Computed values

Compound	Symmetry	Functional	Result
monoclinic AgV2S4	No. 12	r2SCAN	electrons per atom (filled shells, Ag 4d) 9.8; band centre from the Fermi level (filled shells, Ag 4d) -3.83 eV; electrons per atom (filled shells, V 3d) 3.7; band centre from the Fermi level (filled shells, V 3d) -2.54 eV; electrons per atom (filled shells, S 3p) 4.6; band centre from the Fermi level (filled shells, S 3p) -3.62 eV
Dy4BIBr4	C2/m	r²SCAN+rVV10	electrons per atom (filled shells, Br 4p) 5.3; band centre from the Fermi level (filled shells, Br 4p) -5.65 eV
tetragonal FeRh4ZnGa2	No. 123	r2SCAN	electrons per atom (filled shells, Fe 3d) 6.4; band centre from the Fermi level (filled shells, Fe 3d) -3.96 eV; electrons per atom (filled shells, Rh 4d) 8.5; band centre from the Fermi level (filled shells, Rh 4d) -2.78 eV; electrons per atom (filled shells, Zn 3d) 10; band centre from the Fermi level (filled shells, Zn 3d) -7.30 eV
orthorhombic La5MnPb3	No. 57	r2SCAN	electrons per atom (filled shells, La 5d) 2.2; band centre from the Fermi level (filled shells, La 5d) -1.41 eV; electrons per atom (filled shells, La 4f) 0.1; band centre from the Fermi level (filled shells, La 4f) -1.01 eV; electrons per atom (filled shells, Mn 3d) 5.4; band centre from the Fermi level (filled shells, Mn 3d) -3.74 eV
orthorhombic Sr3Pt2Ga9	No. 71	r2SCAN	electrons per atom (filled shells, Pt 5d) 9.0; band centre from the Fermi level (filled shells, Pt 5d) -3.60 eV; electrons per atom (filled shells, Ga 4s) 1.2; band centre from the Fermi level (filled shells, Ga 4s) -6.43 eV; electrons per atom (filled shells, Ga 4p) 2.3; band centre from the Fermi level (filled shells, Ga 4p) -3.17 eV
orthorhombic Sr2InGeSe5	No. 36	r²SCAN+rVV10	electrons per atom (filled shells, In 5s) 1.1; band centre from the Fermi level (filled shells, In 5s) -6.66 eV; electrons per atom (filled shells, In 5p) 1.6; electrons per atom (filled shells, Ge 4s) 1.5; band centre from the Fermi level (filled shells, Ge 4s) -9.33 eV; electrons per atom (filled shells, Ge 4p) 2.2
trigonal Ba2Ni4InSn	No. 164	r2SCAN	electrons per atom (filled shells, In 5p) 2.8; band centre from the Fermi level (filled shells, In 5p) -2.51 eV; electrons per atom (filled shells, Sn 5s) 1.5; band centre from the Fermi level (filled shells, Sn 5s) -8.09 eV; electrons per atom (filled shells, Sn 5p) 3.5; band centre from the Fermi level (filled shells, Sn 5p) -2.98 eV
orthorhombic aluminium antimonate	No. 65	r2SCAN	electrons per atom (filled shells, Al 3p) 0.7; band centre from the valence band top (filled shells, Al 3p) -4.25 eV; electrons per atom (filled shells, Sb 5s) 0.7; band centre from the valence band top (filled shells, Sb 5s) -8.81 eV; electrons per atom (filled shells, Sb 5p) 1.1; band centre from the valence band top (filled shells, Sb 5p) -5.36 eV
tetragonal MoPt12Al3	No. 123	r2SCAN	electrons per atom (filled shells, Mo 4d) 5.0; band centre from the Fermi level (filled shells, Mo 4d) -3.64 eV; electrons per atom (filled shells, Pt 5d) 8.9; band centre from the Fermi level (filled shells, Pt 5d) -3.80 eV; electrons per atom (filled shells, Al 3p) 2.1; band centre from the Fermi level (filled shells, Al 3p) -5.11 eV
rhombohedral Cs6PbI8	No. 148	r²SCAN+rVV10	electrons per atom (filled shells, Cs 5p) 6.0; band centre from the valence band top (filled shells, Cs 5p) -7.18 eV; electrons per atom (filled shells, Pb 6s) 2.0; band centre from the valence band top (filled shells, Pb 6s) -6.50 eV; electrons per atom (filled shells, Pb 6p) 1.6; electrons per atom (filled shells, I 5p) 5.6
monoclinic zinc orthoarsenate	No. 14	r2SCAN	electrons per atom (filled shells, Zn 3d) 9.9; band centre from the valence band top (filled shells, Zn 3d) -4.09 eV; electrons per atom (filled shells, As 4s) 0.5; band centre from the valence band top (filled shells, As 4s) -8.91 eV; electrons per atom (filled shells, As 4p) 1.2; band centre from the valence band top (filled shells, As 4p) -4.96 eV
orthorhombic LaY2Mg3Ir2Pt	No. 38	r2SCAN	electrons per atom (filled shells, Ir 5d) 8.3; band centre from the Fermi level (filled shells, Ir 5d) -2.42 eV; electrons per atom (filled shells, Pt 5d) 9.3; band centre from the Fermi level (filled shells, Pt 5d) -3.56 eV